Simulation summary

Calculations on CaCu [Pm-3m, No. 221] (cell parameters taken from CaZn) with PBEsol yield an incompressibility of 28 GPa. Calculations on TaPt2 [Fd-3m, No. 227] with BLYP yield a DOS near EF (about ±0.2 eV) of 1.040 states/eV per atom. Calculations on Hg2Zn5S7 [I-4m2, No. 119] ((001) plane strained biaxially by -1%) with PET-MAD-S 1.6+D3(BJ) (machine-learned potential) yield a cell volume per atom of 20.8 Å³ per atom. Calculations on ZrCo2Ga Heusler alloy with r2SCAN yield a DOS near EF (about ±0.2 eV) of 0.354 states/eV per atom, an average vF of 4.007 10⁵ m/s, a spin polarization near EF of 77.59 %, a Hill shear modulus of 80.47 GPa, a VRH-averaged elastic modulus E of 208.7 GPa and a C11 of 260.7 GPa. Calculations on Zr2Pt2Se5Te3 [Pm] (+1.6% uniaxial strain along [100], other dimensions held) with LDA yield a DOS near EF (about ±0.4 eV) of 0.294 states/eV per atom. With HSEsol, we obtain for PdPtFe6 [P-6m2, No. 187] a DOS near EF (about ±0.2 eV) of 0.498 states/eV per atom, a spin polarization near EF of -65.60 % and a maximum site-projected spin moment of 3.287 μ_B. With r2SCAN, we obtain for KVN2 [Fd-3m, No. 227] a lowest q = 0 optical phonon frequency ν_opt (minus sign if imaginary) of -158.4 cm^-1. Calculations on Cs2LaRuO6 [Fm-3m, No. 225] with PBEsol yield a DOS near EF (about ±0.2 eV) of 0.538 states/eV per atom, a Hill shear modulus of 50.41 GPa, a VRH-averaged elastic modulus E of 131.6 GPa, a C11 of 197.8 GPa, a C12 of 70.16 GPa and a C44 of 43.03 GPa.